- Al1 Nb1 O6 Pb2 (P4/mmm): PBE (remark: doubtful) average electron effective mass 0.43 m_0
- ScCu2InO4 (C2/m), -4.5% biaxial strain in the (010) plane, other dimensions held: PBEsol average electron effective mass 0.53 m_0
- BaSrTi2O6 (P4/mmm), +1% uniaxial strain along [001]: LDA average electron effective mass 0.55 m_0
- LiSbO2 (P3m1), at 2 GPa: r2SCAN+rVV10 (remark: doubtful: it relaxed to a cell whose proportions differ from the given one's by over 8%) average electron effective mass 0.89 m_0
- KCuSeO6 (P312), at 12 GPa: PBE (remark: doubtful) average electron effective mass 2.63 m_0
- Ca1 O24 Sr7 Ti8 (Pm-3m): PBE average electron effective mass 0.57 m_0
- S1 Se1 Zn2 (P3m1), +0.5% biaxial strain parallel to (0001): PBE+U average electron effective mass 0.15 m_0
- In2 Se1 Te1, isolated sheet, +1% equibiaxial in-plane strain: PBEsol average electron effective mass 0.40 m_0